DFT results

According to SG4, a (101̄0)-oriented surface of Y₂Zn₆Ge₃ (space group P6̄2m) (19.4 Å film) has an average DOS within approximately ±0.2 eV of the Fermi level of 0.298 states/eV per atom. According to DFT-HSE06, a neutral Ga interstitial in GaBP2 (space group Pmc21) (32-atom cell, from the pure elements) (remark: doubtful: it includes the strain energy of another functional's geometry) has a defect formation enthalpy ΔHf of 3.93 eV. According to r²SCAN+SOC, a neutral Ca vacancy in CaPtAuAl₂ (space group P4/nmm) (30-atom cell) has an average DOS within approximately ±0.4 eV of the Fermi level of 0.464 states/eV per atom. At the PET-OMat-S (machine-learned potential) level, a neutral Cs-on-K antisite defect in Cs₂RbK₂CuSb₂ (space group R3̄m) (32-atom cell, from the pure elements) shows a defect formation enthalpy ΔHf of 0.17 eV. At the MACE-MPA-0 (machine-learned potential) level, Fe2Rh3Au3Al4 (space group I4/mmm) (remark: doubtful: it relaxed to a cell whose proportions differ from the given one's by over 8%) shows a θD^el of 296.2 K. At the MVS level, Pt₃Sb₂ (space group Ibam) shows an average DOS within approximately ±0.2 eV of the Fermi level of 0.310 states/eV per atom. According to DFT-HSE06, the neutral O interstitial in In₈P₃As₅ (space group R3m) (48-atom cell, from the pure elements) (remark: doubtful: it includes the strain energy of another functional's geometry) has a defect formation enthalpy ΔHf of -1.36 eV. At the DFT-PBEsol level, LiCrSe₂ (space group P3̄m1) shows a calculated band gap Eg of 0.64 eV. At the DFT-PBEsol level, a (112̄0)-oriented surface of Y₂TeS (space group R3m) (9.9 Å film) shows an average DOS within approximately ±0.2 eV of the Fermi level of 0.711 states/eV per atom. At the DFT-PBEsol level, In at the Ge position (next to 3 Ge, 5 Mo and 2 Si) in Mo₃Ge₄Si₂ (space group C2/m) (1 in 12) shows a substitutional energy of 1.26 eV. At the HSE12s level, Nb at the Ti position in A15 Ti₃Ir (1 in 24) shows an average DOS within approximately ±0.4 eV of the Fermi level of 0.880 states/eV per atom. At the EV93 level, a (100) film of Ti2Al3 (about 8 Å thick ({110} on the underlying cubic axes), with Ge for the outermost Al) shows an average DOS within approximately ±0.2 eV of the Fermi level of 0.754 states/eV per atom.